DFT results

- Sc6Bi2SbS3 [C2/m, #12]: MACE-MPA-0 (machine-learned potential) lowest optical phonon frequency at Γ (imaginary shown as negative) 66.62 cm^-1
- HfNb3PtIn [P1, #1]: PET-MAD-S 1.6 (machine-learned potential) lowest optical phonon frequency at Γ (imaginary shown as negative) 51.58 cm^-1
- Ti3Pt [Pm-3n], +3% shear strain between [001] and [110]: HSE06 lowest optical phonon frequency at Γ (imaginary shown as negative) 116.0 cm^-1
- Na2GaF5 [P4/mmm, #123]: PBEsol lowest optical phonon frequency at Γ (imaginary shown as negative) -112.5 cm^-1, ⟨ε∞⟩ 1.897, mean long-wavelength refractive index 1.377, birefringence Δn (ne − no) 0.029
- MgNi3S4 [P-43m]: HSE06 lowest optical phonon frequency at Γ (imaginary shown as negative) 79.76 cm^-1
- VRh [Cmmm, #65]: vdW-DF lowest optical phonon frequency at Γ (imaginary shown as negative) 121.3 cm^-1
- ordered Zn0.25Hg0.75Te [R3m, #160]: r2SCAN lowest optical phonon frequency at Γ (imaginary shown as negative) 17.83 cm^-1, lattice thermal conductivity perpendicular to the c axis at 300 K 1.044 W/(m K)
- PdAuIn2 [P4/mmm]: PBEsol lowest optical phonon frequency at Γ (imaginary shown as negative) 59.77 cm^-1, ρab (phonon-limited, 300 K) 18.20 micro-ohm cm, phonon-limited electrical resistivity ρc at 300 K 21.79 micro-ohm cm, total EPC strength λ 0.673, electron mean free path λ (300 K) 6.510 nm
- HfTe [Pnma, #62]: PBEsol lowest optical phonon frequency at Γ (imaginary shown as negative) 72.83 cm^-1
- Ba2PdCu [R3m, #160]: HISS lowest optical phonon frequency at Γ (imaginary shown as negative) 52.09 cm^-1
- Mg2CdZn2Te5 [R3m]: r2SCAN lowest optical phonon frequency at Γ (imaginary shown as negative) 22.33 cm^-1, orientation-averaged phonon thermal conductivity at 300 K 5.018 W/(m K), lattice thermal conductivity perpendicular to the c axis at 300 K 5.787 W/(m K), Tr(κL)/3 at 300 K with zero isotopic mass variance 5.167 W/(m K)
- rutile TiO2 [P42/mnm]: LDA lowest optical phonon frequency at Γ (imaginary shown as negative) 94.95 cm^-1
- CaLaNi2As2 [P-3m1, #164]: r2SCAN lowest optical phonon frequency at Γ (imaginary shown as negative) 86.50 cm^-1
- ScCu4Ga [F-43m, #216]: r2SCAN lowest optical phonon frequency at Γ (imaginary shown as negative) 87.27 cm^-1
- Cu2GeS2Te [Imm2, #44]: PBEsol lowest optical phonon frequency at Γ (imaginary shown as negative) 66.60 cm^-1
- Zr3MnO [Pm-3m, #221], -3% [110] uniaxial strain, lateral dimensions fixed: CHGNet 0.3.0 (machine-learned potential) lowest optical phonon frequency at Γ (imaginary shown as negative) 71.97 cm^-1
- BaAsH [P2_1/m, #11]: PBEsol+SOC lowest optical phonon frequency at Γ (imaginary shown as negative) 49.16 cm^-1
- RbIr2As2 [I4/mmm]: PET-MAD-S 1.6 (machine-learned potential) lowest optical phonon frequency at Γ (imaginary shown as negative) 76.12 cm^-1
- MgSc2Se4 [R-3m, #166]: PET-OMat-S+D3(BJ) (machine-learned potential) lowest optical phonon frequency at Γ (imaginary shown as negative) -27.85 cm^-1
- In3Al3As2Sb4 [P3m1, #156], lattice parameters set to In3Al3P2Sb4 values: PET-MAD-S 1.6 (machine-learned potential) lowest optical phonon frequency at Γ (imaginary shown as negative) 24.38 cm^-1
- NaAuF6 [R-3m, #166], at a pressure of 1.5 GPa: HSE06 lowest optical phonon frequency at Γ (imaginary shown as negative) -58.36 cm^-1
- SbFeO3 [Pm]: HSE06 (remark: not the ground state) lowest optical phonon frequency at Γ (imaginary shown as negative) -144.7 cm^-1
- ordered In0.25Al0.75As [P3m1, #156]: r2SCAN lowest optical phonon frequency at Γ (imaginary shown as negative) 46.16 cm^-1, orientation-averaged phonon thermal conductivity at 300 K 28.17 W/(m K), lattice thermal conductivity perpendicular to the c axis at 300 K 34.76 W/(m K), κph ∥ c at 300 K 15.00 W/(m K), Tr(κL)/3 at 300 K with zero isotopic mass variance 28.20 W/(m K)
- GeC2N2S2 [P-1], on the lattice of SnC2N2S2: rVV10 lowest optical phonon frequency at Γ (imaginary shown as negative) 31.33 cm^-1